Computed values

Within r2SCAN, a Zn atom (bonded to 4 O; 3.73 Å from the defect) at an O vacancy holding one H (charge -1; as H on metal; the missing O was bonded to 1 In, 1 Ga and 2 Zn; nearest metals Ga at 1.2 Å, Ga at 1.7 Å, Ga at 2.8 Å, Zn at 3.0 Å and In at 3.3 Å) in a-InGaZnO4 (cooling rate 3 K/ps) (remark: not checked against measurements; a learned potential made the glass; it may ionize in a larger cell; metals trap two of the electrons, and in HSE06 such forms are almost never as stable as charge +1; without the cell's charged background, about 0.2 eV higher per unit of positive charge; with the core hole its sign may differ) is found to have an initial-state Zn 1s binding-energy shift (relative to its element's mean in the defect-free film) of 0.00 eV and an initial-state Zn 1s binding-energy shift (relative to the same atom without the defect) of -0.16 eV.